Computed values

formula, symmetry, functional, result
monoclinic AgSeS₂O₈, C2/m, r²SCAN+rVV10, average QTAIM atomic volume of Ag 19.1 Å³; average QTAIM atomic volume of Se 15.3 Å³; average QTAIM atomic volume of S 3.8 Å³; average QTAIM atomic volume of O 14.6 Å³
MgZr12Al3, P4/mmm, DFT (r2SCAN), average QTAIM atomic volume of Mg 6.6 Å³; average QTAIM atomic volume of Zr 21.7 Å³; average QTAIM atomic volume of Al 24.6 Å³
CsEu2Cl5, I4/mcm, r²SCAN+rVV10, average QTAIM atomic volume of Cs 36.1 Å³; average QTAIM atomic volume of Eu 19.5 Å³; average QTAIM atomic volume of Cl 31.2 Å³
Ba2Au3SnSb4, P-4m2, r²SCAN+rVV10, average QTAIM atomic volume of Ba 27.9 Å³; average QTAIM atomic volume of Au 27.0 Å³; average QTAIM atomic volume of Sn 27.0 Å³; average QTAIM atomic volume of Sb 28.6 Å³
elpasolite Cs2NaLaF6, Fm-3m, DFT (r2SCAN), average QTAIM atomic volume of Cs 34.5 Å³; average QTAIM atomic volume of Na 8.1 Å³; average QTAIM atomic volume of La 18.2 Å³; average QTAIM atomic volume of F 17.1 Å³
tetragonal Sc₂RhAl, P4/mmm, DFT (r2SCAN), average QTAIM atomic volume of Sc 11.2 Å³; average QTAIM atomic volume of Rh 25.2 Å³; average QTAIM atomic volume of Al 24.2 Å³
monoclinic Rb₃Nd₂SmO₆, C2/m, DFT (r2SCAN), average QTAIM atomic volume of Rb 24.3 Å³; average QTAIM atomic volume of Nd 17.3 Å³; average QTAIM atomic volume of Sm 16.1 Å³; average QTAIM atomic volume of O 16.7 Å³
monoclinic Cs₄Sn₂Te₇, C2/c, r²SCAN+rVV10, average QTAIM atomic volume of Cs 41.5 Å³; average QTAIM atomic volume of Sn 25.7 Å³; average QTAIM atomic volume of Te 52.6 Å³
tetragonal TiPd₅Zn₄, P4/mmm, DFT (r2SCAN), average QTAIM atomic volume of Ti 10.6 Å³; average QTAIM atomic volume of Pd 17.3 Å³; average QTAIM atomic volume of Zn 11.3 Å³
La2Pd3Sn4Ge, P-4m2, DFT (r2SCAN), average QTAIM atomic volume of La 24.1 Å³; average QTAIM atomic volume of Pd 23.1 Å³; average QTAIM atomic volume of Sn 23.1 Å³; average QTAIM atomic volume of Ge 22.3 Å³
triclinic C₁₅H₁₈N₂O, P1, r²SCAN+rVV10, average QTAIM atomic volume of C 9.8 Å³; average QTAIM atomic volume of H 6.6 Å³; average QTAIM atomic volume of O 12.8 Å³; average QTAIM atomic volume of N 12.5 Å³
orthorhombic La₂Pd₃Si, Pmm2, DFT (r2SCAN), average QTAIM atomic volume of La 21.6 Å³; average QTAIM atomic volume of Pd 23.6 Å³; average QTAIM atomic volume of Si 19.6 Å³
rock-salt holmium(III) nitride, -, DFT (r2SCAN), average QTAIM atomic volume of Ho 13.5 Å³; average QTAIM atomic volume of N 15.1 Å³
orthorhombic BiGaO₄, Cmmm, DFT (r2SCAN), average QTAIM atomic volume of Bi 12.3 Å³; average QTAIM atomic volume of Ga 7.3 Å³; average QTAIM atomic volume of O 12.7 Å³
trigonal AcH₂I, P3̄m1, r²SCAN+rVV10, average QTAIM atomic volume of Ac 24.1 Å³; average QTAIM atomic volume of H 10.4 Å³; average QTAIM atomic volume of I 46.7 Å³
trigonal YTiNbO₆, P3̄1c, DFT (r2SCAN), average QTAIM atomic volume of Y 12.8 Å³; average QTAIM atomic volume of Ti 6.8 Å³; average QTAIM atomic volume of Nb 8.8 Å³; average QTAIM atomic volume of O 13.9 Å³
monoclinic AgCoSe₂, P2₁/m, DFT (r2SCAN), average QTAIM atomic volume of Ag 25.2 Å³; average QTAIM atomic volume of Co 10.2 Å³; average QTAIM atomic volume of Se 22.5 Å³
monoclinic Ba₂Zn₂P₂O, C2/m, DFT (r2SCAN), average QTAIM atomic volume of Ba 25.5 Å³; average QTAIM atomic volume of Zn 13.3 Å³; average QTAIM atomic volume of P 29.4 Å³; average QTAIM atomic volume of O 14.3 Å³
Mn3AsO8, P63mc, r²SCAN+U, average QTAIM atomic volume of Mn 7.1 Å³; average QTAIM atomic volume of As 6.1 Å³; average QTAIM atomic volume of O 12.1 Å³
Fr3YbF6, R-3m, DFT (r2SCAN), average QTAIM atomic volume of Fr 40.9 Å³; average QTAIM atomic volume of Yb 12.1 Å³; average QTAIM atomic volume of F 17.7 Å³
tetragonal PdGa₄Al, I4/mcm, DFT (r2SCAN), average QTAIM atomic volume of Pd 21.5 Å³; average QTAIM atomic volume of Ga 17.5 Å³; average QTAIM atomic volume of Al 9.7 Å³
orthorhombic TeSe, Cmcm, r²SCAN+rVV10, average QTAIM atomic volume of Te 28.0 Å³; average QTAIM atomic volume of Se 25.6 Å³
Mn7Ti(PO4)12, P1, r²SCAN+U, average QTAIM atomic volume of Mn 6.5 Å³; average QTAIM atomic volume of Ti 6.8 Å³; average QTAIM atomic volume of P 2.7 Å³; average QTAIM atomic volume of O 14.5 Å³
monoclinic ZnMnP₂O₇, P2₁/c, r²SCAN+U, average QTAIM atomic volume of Zn 10.0 Å³; average QTAIM atomic volume of Mn 10.4 Å³; average QTAIM atomic volume of P 2.7 Å³; average QTAIM atomic volume of O 14.2 Å³